Calculated properties

Al$_3$Pt$_3$PdLa [P2/m]
functional: WC
remark: doubtful: it includes the strain energy of another functional's geometry
energy of mixing from LaPt4Al3 and LaPd4Al3 in the R-3m structure: 22.57 meV/atom